compound	symmetry	theory	result
Zr₂CrCo₃	R3̄m	r2SCAN	average atomic basin volume of zirconium from Bader analysis 14.3 Å³; average atomic basin volume of chromium from Bader analysis 13.3 Å³; average atomic basin volume of cobalt from Bader analysis 15.0 Å³
Ti₃TaZn	C2/m	r2SCAN	average atomic basin volume of titanium from Bader analysis 13.3 Å³; average atomic basin volume of tantalum from Bader analysis 24.5 Å³; average atomic basin volume of zinc from Bader analysis 19.8 Å³